Q: What does HSE give for dangling bond on a silicon atom with two Si and one O nearest neighbors, in the vicinity of the interface of the Si(001)/SiO2/Al2O3 stack (0.5 Å into the Si from interface 1, the upper (001) face of Si against SiO2, total charge 0, reaction: Si• + H2 → Si-H + H) (remark: one path at one site in one model; the released atom ends up bonded, not free; this method missed its lab check)?
A: The initial-state energy relative to the isolated neutral dangling bond and gas-phase H2 is 0.25 eV, the relative energy of the transition state (zero: separated neutral dangling bond and H2 gas molecule) is 1.11 eV and the final-state energy on the reaction path, measured from the unreacted neutral dangling bond and isolated H2 is 0.32 eV.

Q: What does r²SCAN give for an unsaturated bond on a Ge atom bonded to three other Ge atoms, close to the interface of GeO2 on Ge(111) (0.9 Å into the Ge from interface 2, total charge 0, reaction: Ge• + H2 → Ge-H + H) (remark: one path at one site in one model; the released atom ends up bonded, not free; not checked against measurements)?
A: The initial-state energy relative to the isolated neutral dangling bond and gas-phase H2 is 0.08 eV, the relative energy of the transition state (zero: separated neutral dangling bond and H2 gas molecule) is 1.46 eV and the final-state energy on the reaction path, measured from the unreacted neutral dangling bond and isolated H2 is 0.69 eV.